DFT results

compound  case  method  remark  quadrupole coupling C_Q of ¹⁷O [MHz]  field-gradient asymmetry η
amorphous InGaZnO4  O atom (bonded to 1 In and 2 Ga; 3.22 Å from the defect) at interstitial H (charge +1; as a hydroxyl; nearest metals In at 2.5 Å, In at 2.7 Å, Ga at 2.7 Å, Ga at 2.9 Å and In at 3.1 Å)  r²SCAN  such values missed their lab check; a learned potential made the glass  5.52  0.66